Computed values

Tl3VSe4 (space group I-43m), +3% biaxial strain in the (111) plane by HISS => calculated minimum direct band gap 2.543 eV